Simulation summary

Formula, Space group, System, Functional, Remark, Result, experiment
ordered ZnSe0.5Te0.5, Pmc2_1, -, LDA, doubtful: it includes the strain energy of another functional's geometry, enthalpy of formation -0.51 eV atom⁻¹, -
Mg4Te7O, R3, -, PBEsol, -, calculated band gap 0.32 eV, -
Rb2KInBr4, P2/m, +1% uniaxial strain along [001], sX-LDA, -, calculated lowest direct band-gap energy E_dir 3.529 eV, -
BrCl, Cmcm, +0.5% biaxial strain in the (100) plane, LDA (VWN), -, calculated lowest direct band-gap energy E_dir 1.873 eV, -
SiO2, C222_1, +3.6% shear strain between [100] and [010], MACE-MPA-0 (machine-learned potential), -, strain energy Es 1.379 meV/atom; shearing stress (τ) 0.783 GPa, -
Ca3CdO4, Pmmm, -1.5% biaxial strain in the (001) plane, r2SCAN+D3(BJ)-ATM, -, V/N 13.2 Å³/atom, -
Hf2Ge, I4/mcm, +1% uniaxial strain along [110], r2SCAN, -, lowest zone-center optical phonon frequency (negative if imaginary) 90.81 cm^-1, -
PdCu2, Fd-3m, -, MS2, -, density of electronic states g(E) within roughly 0.2 eV on either side of the Fermi level 0.337 states/eV per atom, -
antiperovskite Mn3SnN, Pm-3m, -, r2SCAN+rVV10, -, magnetic moment per atom 2.07 μ_B/atom, "saturation moment per atom 0.396 μB (perovskite, ferromagnetic, per Mn atom)"
ω-Ti, -, -, r2SCAN-L, -, density of electronic states g(E) within roughly 0.2 eV on either side of the Fermi level 0.915 states/eV per atom; mean Fermi speed 2.040 10⁵ m/s, -
TaVIr2O8, Immm, +0.5% biaxial strain in the (001) plane, HISS, -, calculated band gap 0.00 eV, -
VWS2Te2, P-6m2, -, HSE06, doubtful: it includes the strain energy of another functional's geometry, enthalpy of formation -0.53 eV atom⁻¹, -
ZnIrF6, R-3, -, HSE06, -, enthalpy of formation -1.94 eV atom⁻¹, -
VFe4AlGe2, R-3m, -, PET-OMat-S (machine-learned potential), -, V/N 11.6 Å³/atom, -
BaAgSiGe2, I4mm, -, LDA, -, V/N 21.0 Å³/atom, -
Ti4RuIrSi4, C2/m, -, r2SCAN, -, enthalpy of formation -0.82 eV atom⁻¹, -